Simulation summary

gaseous InBr3 (name: indium tribromide) was studied in G0W0@ωB97X-D3(BJ)//ωB97X-D3(BJ), where its binding energy of occupied level 1 (counted from the highest, with levels of like energy grouped) equals 11.1 eV.
A Ge vacancy defect next to a Ge vacancy defect (Vac_{Ge}–Vac_{Ge}) in zinc-blende SiGe (F-43m, no. 216) (ordered-alloy cell, N↑ − N↓ equivalent to 0 μB with defect charge 0 and 1 μB with defect charge -1) was studied in r²SCAN (remark: the same atoms are lower as another defect; the spin is unsure; may be a broken-symmetry spin state), where its mass-weighted displacement ΔQ between the charge states (0/-1) equals 2.11 amu^½ Å and its largest displacement of an atom between the charge states (0/-1) equals 0.25 Å.
an O vacancy near the HfO2/In-terminated InP(001) interface (0.3 Å into the amorphous HfO2 from interface 1, the upper cation-terminated (001) face of InP against HfO2, at a site bonded to 1 Hf + 2 In) was studied in r²SCAN (remark: one site in one model; one charge is only metastable; includes a wider rearrangement of the stack; not converged with the cell's size; a lower structure may be missing; the same calculation in HSE06 missed its lab check), where its transition level above valence band of InP (+2/+1) equals 1.74 eV and its transition level above valence band of InP (+2/0) equals 1.24 eV.
Within r2SCAN-D4//ωB97X-D3(BJ), the prereaction complex for gas-phase formation of Si(OH)4 and HF from SiF(OH)3 and H2O by protonolysis (S = 0) (remark: not checked against measurements) is found to have an enthalpy at 298 K relative to the separated reactants of -32.3 kJ/mol.
Within HSE, a substitutional Pd impurity at the Mg site (Pd_{Mg}) in MgO (net magnetization 1 μB (q = +1), 2 μB (q = 0)) (remark: such values missed their lab check) is found to have a relaxation energy (charge +1, from the geometry of charge 0) of 1.40 eV, a Huang Rhys factor (charge +1, from the geometry of charge 0) of 19, an effective phonon energy (charge +1, along the +1/0 configuration coordinate) of 67 meV, a relaxation energy (charge 0, from the geometry of charge +1) of 1.57 eV, a Huang Rhys factor (charge 0, from the geometry of charge +1) of 22 and an effective phonon energy (charge 0, along the +1/0 configuration coordinate) of 67 meV.
Within r²SCAN, an O vacancy occupied by a single H atom in amorphous Ga-Sn-Zn-O (Ga:Sn:Zn = 1:2:4) (q = -1, d(H–Sn) = 1.75 Å, d_min(H···O) = 2.69 Å) (remark: a learned potential made the glass; this method's wavenumbers just missed their lab check) is found to have a highest harmonic wavenumber of H of 1726 cm-1 and a Bader charge of H of -0.42 e.
Within DD-PBE0 on HSE06 geometries, Si on Zr's site next to Sr on Zr's site in monoclinic ZrO2 (P21/c) (charge -1, spin 1/2, about C1 symmetry, nucleus: Zr with 7 O at 2.03 to 2.24 Å, 2.21 Å from the atom with the most spin) (remark: this charge is never the stable one; the isotropic part lacks core polarization) is found to have an axial ⁹¹Zr hyperfine coupling b (A∥ = a + 2b) of 0.44 MHz.
Within LAK ΔSCF on r2SCAN geometries, an O atom (of a hydroxyl; neighbours Ga at 1.91 Å (which has 4 O), Zn at 2.19 Å (4 O), In at 2.37 Å (6 O); H at 0.989 Å; 0.99 Å from the defect) at interstitial H (charge +1; as a hydroxyl; nearest metals Ga at 2.3 Å, Zn at 2.3 Å, Ga at 2.4 Å, Ga at 2.5 Å and In at 2.8 Å) in In-Ga-Zn oxide (amorphous, 1:4:1 metal atomic ratio) (remark: a learned potential made the glass; without the cell's charged background, about 0.2 eV higher per unit of positive charge) is found to have a core-level O 1s binding-energy shift (relative to its element's mean in the defect-free film) of 1.57 eV.
Within r²SCAN, hydrogen interstitial (H_i) in amorphous InGaZnO4 (q = +1, hydroxyl, r(O–Ga) = 1.88 Å, r(O–In) = 2.23 Å, r(H···O) = 1.67 Å for the next-nearest O) (remark: a learned potential made the glass; this method's wavenumbers just missed their lab check) is found to have a harmonic O-H stretch wavenumber of 3164 cm-1, a O-H bond length of 0.992 Å and a Bader charge of H of 0.63 e.
A Zn atom (bonded to 4 O; 3.93 Å from the defect) at interstitial H (charge +1; as a hydroxyl; nearest metals In at 2.5 Å, In at 2.5 Å, In at 2.8 Å, In at 3.0 Å and In at 3.3 Å) in In-Ga-Zn oxide (amorphous, 4:1:1 metal atomic ratio) was studied in r²SCAN (remark: not checked against measurements; a learned potential made the glass; without the cell's charged background, about 0.2 eV higher per unit of positive charge; with the core hole its sign may differ), where its initial-state Zn 1s binding-energy shift (relative to its element's mean in the defect-free film) equals -0.20 eV and its initial-state Zn 1s binding-energy shift (relative to the same atom without the defect) equals 0.01 eV.
An In atom (bonded to 6 O at 2.08 to 2.42 Å) in In-Ga-Zn oxide (amorphous, 1:3:2 metal atomic ratio) (undefected host, quenched structure no. 8) was studied in r2SCAN with semicore states (remark: such values missed their lab check, which had only other elements; a learned potential made the glass), where its quadrupole coupling C_Q of ¹¹⁵In equals -123 MHz.
Within rev-vdW-DF2, SiBr2Cl2* → SiBrCl2* + Br* on Si-terminated HfSi(210) (b < c < a) (remark: this method missed its lab check) is found to have an activation barrier from the adsorbed reactant of 0.17 eV and an energy of the transition state relative to the gas-phase reactant of -0.67 eV.
The etch step (*O)2SiF2 + FNO(g) → (*O)SiF3 + *ONO (FNO breaking the Si-O back bond; once the site has reacted with 1 HF) on a-SiO2 with F at an areal density of 4.1 × 10¹⁴ cm⁻² (fourfold-coordinated Si, initially 1.56/1.57 Å from its F neighbors and 1.60/1.60 Å from its O neighbors, 1.60 Å bond dissociates, 1.45 nm² simulation cell) was studied in HSE06-D3(BJ)//r2SCAN+rVV10 (remark: one edge is a state of the slab's back; one patch of a glass that a learned potential made; one site of one small amorphous model; the surface is metastable, as it has a lower form), where its calculated gap of the thin slab with its surface states (before the step) equals 7.67 eV, its highest occupied level of the slab (before the step, relative to vacuum) equals -9.83 eV, its lowest unoccupied level of the slab (before the step, relative to vacuum) equals -2.16 eV and its calculated gap of the thin slab with its surface states (with the products adsorbed) equals 4.79 eV.
A H interstitial defect next to a substitutional N impurity at the O site (H_{i}–N_{O}) in hexagonal La2O3 (P-3m1, no. 164) (charge +1, spin 1/2, on the O site with 6 La at a mean 2.73 Å, about C1 symmetry, nucleus: La with 6 O at 2.28 to 2.69 Å, 1 H at 2.52 Å and 1 N at 2.91 Å, 2.91 Å from the atom with the most spin) was studied in r2SCAN on HSE06 geometries (remark: this charge is never the stable one; the isotropic part lacks core polarization), where its isotropic ¹³⁹La hyperfine coupling a equals 5.38 MHz and its axial ¹³⁹La hyperfine coupling b (A∥ = a + 2b) equals 12.4 MHz.
The etch step (*Ge)GeH2F → *GeF + GeH2(g) (GeH2 leaving) on H-terminated Ge(111) (one H per surface Ge atom) (1.25 nm² surface cell) was studied in HSE06-D3(BJ)//r2SCAN+rVV10 with a ωB97M-V cluster correction (remark: r2SCAN+rVV10 missed its lab check on desorption), where its reaction energy (to the separated products) equals 2.23 eV.
Within LAK on r2SCAN geometries, an In atom (bonded to 6 O; 3.93 Å from the defect) at an O vacancy holding one H (charge -1; as H on metal; the missing O was bonded to 2 In and 2 Zn; nearest metals Zn at 1.9 Å, In at 2.2 Å, In at 2.3 Å, Zn at 2.3 Å and Zn at 3.0 Å) in In-Ga-Zn oxide (amorphous, 3:1:1 metal atomic ratio) (remark: such values missed their lab check, which had only other elements; a learned potential made the glass; it may ionize in a larger cell; metals trap two of the electrons, and in HSE06 such forms are almost never as stable as charge +1; the sign means little, as η is near 1) is found to have a quadrupole coupling C_Q of ¹¹⁵In of 138 MHz.
Within rev-vdW-DF2//r2SCAN+rVV10, the reaction NH3 → NH2* + H* (dissociative adsorption) on (110) face of tungsten with 0.5 monolayer of atomic oxygen in a (2×1) superstructure on threefold-coordinated hollow sites (1.13 nm² surface cell) (remark: r2SCAN+rVV10 missed its lab check on barriers) is found to have an activation barrier (from the adsorbed state) of 1.08 eV, a transition-state energy (relative to the separated reactants) of -0.01 eV and a reverse barrier of 1.51 eV.
Within r2SCAN+rVV10, the reaction CCTBA → CO* + C11H10Co2O5* (dissociative adsorption) on bare TiN(100) surface (1.16 nm² surface cell) is found to have a Co-C distance at the transition state (a bond that the reaction breaks) of 2.09 Å and a lower bound on the transition state's imaginary frequency of 211 cm-1.
Zn substitutional at the Se site of freestanding single-layer 2H-WSe2 was studied in HSE (remark: such sites, shapes and spins missed their lab check), where its net spin moment (charge +1) equals 1 μB, its distance from the Zn atom to its nearest neighbour, W (charge +1) equals 2.65 Å, its Bader charge of the Zn atom (charge +1) equals 0.37 e, its net spin moment (charge 0) equals 2 μB, its distance from the Zn atom to its nearest neighbour, W (charge 0) equals 2.63 Å and its Bader charge of the Zn atom (charge 0) equals 0.31 e.
An ordered monolayer of the phosphonic acid C6H7O3P (R-PO(OH)2 → RPO3* + H2, R = phenyl) on bare RuAl(110) surface (packing density 3.99 molecules/nm², 2 per supercell) was studied in BEEF-vdW on rev-vdW-DF2 geometries (remark: not checked against measurements; r2SCAN+rVV10's magnetism here may be an artefact), where its reaction energy per molecule (from the uncoated surface and the gas, negative if favourable) equals -1.84 eV and its work function of the uncoated surface equals 4.91 eV.
a Si dangling bond (backed by two O and one Si) with added Br near the interface of SiO2 on Si(110) (z = 1.4 Å into amorphous SiO2, with z = 0 at interface 1) was studied in HISS (remark: one site in one model; shallow levels aren't counted; a lower structure may be missing), where its stable charge across the gap of Si equals 0.00 e.
A Hf atom (bonded to 6 O at 1.98 to 2.35 Å; 3.7 Å into the amorphous HfO2 from the SiO2/HfO2 interface nearest the channel's lower face) in a stack of HfO2/SiO2 on Si(001) was studied in HSE (remark: one small model of the interface), where its intrinsic-atomic-orbital (IAO) charge of Hf (ground state) equals 1.57 e.
a self-standing TiO2(111) film of 4 cationic layers derived from the bulk brookite structure (top and bottom surfaces each with 4 HF added per 74 Å², Miller indices of the 9.2 × 5.4 × 5.1 Å cell) was studied in r2SCAN on r2SCAN+rVV10 geometries (remark: not checked against measurements; sensitive to the arrangement of H), where its magnitude of the difference between its faces' vacuum levels equals 0.01 eV.
Within r2SCAN molecular dynamics, the recoil ejection of AlBr from the surface of initially bare Al(110), then modified (added Br: 2.2 per nm²) (kick along the outward normal to the group AlBr as a whole, which has 7 Al-Al bonds to the surface and whose Al lies 2.31 Å below the highest atom, 0.90 nm² cell at 0 K) (remark: not checked against measurements) is found to have an outward kinetic energy left to the AlBr once it has escaped (estimated after a recoil of 2.786 eV) of 0.07 eV, an outward kinetic energy left to the AlBr once it has escaped (estimated after a recoil of 2.963 eV) of 0.24 eV and an outward kinetic energy left to the AlBr once it has escaped (estimated after a recoil of 3.71 eV) of 0.98 eV.